| Crystal | System | Functional | Remark | Result |
|---|---|---|---|---|
| gas-phase reaction Ti(NMe2)3(O2CH) → TiH(NMe2)3 + CO2 | - | transition-state theory on ωB97M(2)//PBE0-D3(BJ) | not checked against measurements | log10 of the high-pressure-limit rate constant in s⁻¹ at 200 °C -6.4; log10 of the high-pressure-limit rate constant in s⁻¹ at 300 °C -2.9; log10 of the high-pressure-limit rate constant in s⁻¹ at 400 °C -0.5 |
| gaseous CF3SH | name: trifluoromethanethiol | ωB97M-V without VV10//ωB97X-D3(BJ) | not checked against measurements | average static electronic dipole polarizability 5.65 Å3 |